Calculated properties

1. Sc(CH3NC(CH3)NCH2)Cp2 adsorbed on Al/Sc-terminated Al3Sc(111): rev-vdW-DF2 (remark: this method missed its lab check; some starts fell apart, so it may be short-lived) reaction energy to form it from solid scandium and gaseous CH4, NH3 and H2 11.50 eV
2. bare copper(111), RuO4 adsorbed on a full inhibitor layer of ethanol (bound by EtOH → C2H5O* + ½ H2; 4.7 per nm²), less one molecule per cell,, 1.48 nm² periodic slab model: transition-state theory on optB88-vdW//r2SCAN+rVV10 (remark: not checked against measurements; the inhibitors move aside, over an unknown barrier; with estimated vibrations) Arrhenius parameter E_a of molecular desorption at 250 °C 2.96 eV, log10[k_des,mol (s⁻¹)] at 150 °C -18.3, log10[k_des,mol (s⁻¹)] at 250 °C -11.5, log10[k_des,mol (s⁻¹)] at 350 °C -7.0
3. bare RuAl(110), surface Ru atom (bonded to 6 Al and 4 Ru, and to F of the adsorbate; 0.1 Å above the adsorbate-free surface's top heavy atom) beside intact adsorbed CF3, coverage 1.00 per nm²: RPBE ΔSCF on r2SCAN+rVV10 geometries (remark: its lab check passed, but had no case like this; its calibration, in a metal, may not carry over; at best metastable, as a reacted form is lower) Ru 3d5/2 core-electron binding energy (CEBE) from E_F on a scale anchored to one measured line 278.63 eV
4. gaseous TiF3, name: titanium trifluoride: CCSD(T)//ωB97X-D3(BJ) (remark: a large triples correction) vertical IP 9.76 eV
5. a-SiO2 slab with 4.1 surface OH per nm², reaction O-H* + RuCp2 → O-Ru(C5H5)* + CpH (RuCp2 = bis(cyclopentadienyl)ruthenium) at a full inhibitor layer of acetic acid (bound by AcOH + OH* → C2H3O2* + H2O; 3.4 per nm²), less one molecule per cell,, surface cell area 1.45 nm², p = 10 Pa: transition-state theory on rev-vdW-DF2//r2SCAN+rVV10 (remark: not checked against measurements; one patch of a glass that a learned potential made; the slab has a lower form; with estimated vibrations) Arrhenius activation energy of the surface reaction starting from the adsorbed state at 250 °C 2.13 eV, log k (base 10, k in s⁻¹) for the surface reaction from the adsorbed state at 250 °C -9.0, log10(k_rev/s⁻¹) at 250 °C 3.5, Arrhenius-form activation energy for release of the gaseous product from the surface at 250 °C 1.11 eV, log10 k_des (k_des in s⁻¹) for the gaseous product at 250 °C 7.3, log10 γ (γ = reaction probability per collision) at 250 °C -21.1
6. Mo(111)-mediated fragmentation of Al(CH3)* into Al* and CH3*: RPBE//rev-vdW-DF2 (remark: this method puts whole depositions too far uphill) reaction energy at infinite separation of the adsorbed species -0.09 eV
7. isolated lithium adatom on an unsupported 2H-WSe2 monolayer: r2SCAN+rVV10 (remark: depends on the cell's size; a carrier spreads over the cell; not checked against measurements) binding energy of the free neutral atom to the sheet (positive if bound) 1.30 eV
8. amorphous In-Ga-Zn oxide (In:Ga:Zn = 5:1:3), O atom (bonded to 1 In, 1 Ga and 2 Zn; 2.75 Å from the defect) at interstitial H (charge +1; as a hydroxyl; nearest metals In at 2.3 Å, In at 2.5 Å, In at 2.6 Å, Ga at 2.6 Å and In at 3.2 Å): r2SCAN meta-GGA (remark: not checked against measurements; a learned potential made the glass; without the cell's charged background, about 0.2 eV higher per unit of positive charge; with the core hole its sign may differ) initial-state chemical shift of the O 1s binding energy from its mean in the defect-free film 0.32 eV, initial-state O 1s core-level binding energy shift relative to the same atom in the defect-free structure 0.06 eV
9. dissociation of adsorbed HCN into adsorbed CN and H on Ni/Si-terminated NiSi(010) (b < a < c setting): RPBE//rev-vdW-DF2 (remark: not checked against measurements) reaction energy at infinite separation of the adsorbed species 0.28 eV
10. gas-phase reaction As(NEt2)3 + H2O → As(NEt2)2(OH) + HNEt2: r2SCAN-D4//PBE0-D3(BJ) (remark: not checked against measurements; the barrier from the reactants' complex may be much higher) apparent enthalpy barrier of the single step at 298 K, relative to infinitely separated reactants 51.2 kJ mol⁻¹
11. aqueous cleavage of the Si-O bond of Si(CH3)3-OSi(OH)3 (a cluster model of a silylated oxide or low-k film) by HF with HCl, 3 additional explicit water molecules, 1 M preassociated etchant, direct pathway without adduct formation: r2SCAN-D4/SMD//B3LYP-D4 (remark: this method missed its lab check; the change with temperature is unreliable) log₁₀(k_TST/s⁻¹) per bond (80 °C, [preassociated etchant] = 1 M) -2.7
12. gaseous GeBrI3, name: bromotriiodogermane: ωB97M-V//ωB97X-D3(BJ) I 5p character of the orbital vacated on vertical ionization 100 %, RMS radius of the vertically ionized orbital 2.4 Å